{"formula": "TiMo", "sg": "P2_1/m", "xc": "PET-OMAD-S (machine-learned potential)", "formation energy [eV/atom]": -0.11}
{"formula": "TiTaNb2C4", "sg": "P4/mmm", "xc": "r2SCAN", "formation energy [eV/atom]": -0.83}
{"formula": "HfRuPtSi2", "sg": "I-4m2", "xc": "PET-OMat-S (machine-learned potential)", "formation energy [eV/atom]": -0.78}
{"formula": "MgAgSb", "sg": "F-43m", "xc": "LDA", "formation energy [eV/atom]": -0.27}
{"formula": "IrRhAl2", "sg": "P4/mmm", "case": "m/n superlattice, m = 1, n = 1", "xc": "RPBE", "formation energy [eV/atom]": -1.01}
{"formula": "magnesium germanium nitride", "sg": "R-3m", "xc": "PET-OMat-S (machine-learned potential)", "formation energy [eV/atom]": -0.38}
{"formula": "CaAl2C2", "sg": "P-3m1", "xc": "r2SCAN", "formation energy [eV/atom]": -0.41}
{"formula": "MgCdHgS3", "sg": "P3m1", "xc": "PBEsol", "formation energy [eV/atom]": -0.73}
{"formula": "Ti2CAs", "sg": "R-3m", "xc": "MACE-MPA-0 (machine-learned potential)", "formation energy [eV/atom]": -0.87}
{"formula": "MoCo2Ag", "sg": "P4/mmm", "xc": "MACE-MPA-0 (machine-learned potential)", "formation energy [eV/atom]": 0.46}
{"formula": "CdZn3O4", "sg": "P-43m", "xc": "SevenNet-l3i5 (machine-learned potential)", "formation energy [eV/atom]": -1.30}
{"formula": "CaTl3", "sg": "Pm-3m", "xc": "PBEsol", "formation energy [eV/atom]": -0.28}
{"formula": "TaMo2CN2", "sg": "P3m1", "xc": "r2SCAN", "formation energy [eV/atom]": -0.61}
{"formula": "ScInN2", "sg": "P4/nmm", "xc": "r2SCAN", "formation energy [eV/atom]": -1.06}
{"formula": "CdAlGaS4", "sg": "I-4", "xc": "PBEsol", "formation energy [eV/atom]": -0.84}
{"formula": "CaAl2Si2", "sg": "P-3m1", "xc": "PET-OMAD-S (machine-learned potential)", "formation energy [eV/atom]": -0.30}